DFT (r2SCAN) predicts that NbTaHf4C6 (space group No. 12) has a lowest optical phonon at the zone centre (negative if imaginary) of 104.5 cm⁻¹.